DFT results

compound; symmetry; case; theory; average carrier speed at the Fermi level [×10⁵ m/s]
SrZnSi; P63/mmc; r2SCAN structure; PBEsol; 4.71